* V$_5$Nb$_3$ intermetallic (space group No. 123): OFR2 density of states N(E) averaged over approximately E$_F$ ± 0.2 eV 1.596 states/eV per atom
* IrSbP (space group No. 14), ε$_{biax}$ = -0.8% in the (001) plane: DFT-r2SCAN E$_{strain}$ 2.916 meV atom⁻¹, mean in-plane stress (negative in compression) -3.157 GPa
* Mn$_2$Ta$_2$CSi$_2$ (space group No. 139): HSEsol (remark: doubtful) B$_0$ 228 GPa
* Mn3Fe4 (space group I4/mmm): MEAM (force field) shear modulus (VRH average) 68.82 GPa, aggregate Young's modulus Y (VRH) 179.2 GPa, second-order elastic constant C$_{11}$ 202.8 GPa, second-order elastic constant C$_{12}$ 127.3 GPa, second-order elastic constant C$_{13}$ 120.6 GPa, second-order elastic constant C$_{33}$ 214.1 GPa
* Ba2SbTaO6 (space group R-3), at 6 GPa: DFT-PBEsol V/N 14.5 Å³ per atom
* Pb$_5$SnS$_3$Te$_3$ (space group No. 156), +1.2% axial strain in the [0001] direction: DFT-r2SCAN m$_h$* (harmonic average over directions) 0.187 m₀, E$_{strain}$ 0.566 meV atom⁻¹, uniaxial normal stress (compression negative) 0.523 GPa
* CV$_2$ (space group No. 164): LDA+SOC calculated E$_{gap}$ 0.00 eV [experiment: VC0.5 (alloy, orthorhombic, Pbcn): band gap 0 eV (a metal, no gap)]
* SrNi2O6 (space group P-31m): DFT-r2SCAN magnetic moment per atom 0.22 μ_B/atom
* strontium bismuth selenide Sr$_3$Bi$_2$Se$_6$ (space group No. 166): MACE-MPA-0+D3(BJ) (machine-learned potential) V/N 29.4 Å³ per atom
* cadmium indium antimonide Cd$_6$InSb (space group No. 139): HISS V/N 23.9 Å³ per atom
* NbGa intermetallic (space group No. 62): DFT-r2SCAN V/N 16.5 Å³ per atom
* TaNbCo2Al4 (space group P-4m2): PET-OMat-S (machine-learned potential) shear modulus (VRH average) 42.48 GPa, aggregate Young's modulus Y (VRH) 114.6 GPa, second-order elastic constant C$_{11}$ 177.9 GPa, second-order elastic constant C$_{12}$ 142.1 GPa, second-order elastic constant C$_{13}$ 101.7 GPa, second-order elastic constant C$_{33}$ 133.8 GPa
* R-phase BiFeO$_3$, ε$_{biax}$ = +2% in the (11$\bar{2}$0) plane: DFT-r2SCAN calculated E$_{gap}$ 1.96 eV
* ZrCoNiZn intermetallic (space group No. 22), ε$_{biax}$ = -1.5% in the (110) plane: DFT-r2SCAN calculated E$_{gap}$ 0.00 eV
* scandium vanadium oxide ScVO$_3$ (space group No. 62), +0.5% axial strain in the [010] direction: DFT-r2SCAN V/N 10.2 Å³ per atom
* ZrMo$_2$Mn intermetallic (space group No. 216): RPA@PBEsol (remark: doubtful: it includes the strain energy of another functional's geometry) formation energy per atom 0.00 eV atom⁻¹